When a Ga atom (with a share of the trapped electrons; neighbours O at 1.89, 1.93 and 1.94 Å; nearest metal Zn at 2.68 Å; 1.66 Å from the defect) at an O vacancy holding one H (charge -1; as H on metal; the missing O was bonded to 1 In, 1 Ga and 2 Zn; nearest metals Ga at 1.7 Å, Zn at 1.9 Å, Zn at 1.9 Å, In at 2.6 Å and Ga at 3.2 Å) in amorphous In-Ga-Zn-O (In:Ga:Zn = 4:2:3) is calculated with r2SCAN ΔSCF (remark: not checked against measurements; a learned potential made the glass; metals trap two of the electrons, and in HSE06 such forms are almost never as stable as charge +1; without the cell's charged background, about 0.2 eV higher per unit of positive charge), the core-level Ga 2p binding-energy shift (relative to its element's mean in the defect-free film) is -0.21 eV.
When a Ga atom (neighbours O at 1.81, 1.82, 1.89 and 2.05 Å; nearest metal Zn at 2.81 Å; 2.94 Å from the defect) at an O vacancy (charge +2; the missing O was bonded to 2 Ga and 1 Zn; nearest metals Zn at 2.4 Å, Ga at 2.5 Å, Ga at 2.8 Å, Ga at 2.9 Å and Zn at 3.3 Å) in amorphous gallium-zinc oxide (2:1 Ga:Zn) is calculated with HSE06 ΔSCF on r2SCAN geometries (remark: not checked against measurements; a learned potential made the glass; without the cell's charged background, about 0.2 eV higher per unit of positive charge), the core-level Ga 2p binding-energy shift (relative to its element's mean in the defect-free film) is 0.54 eV.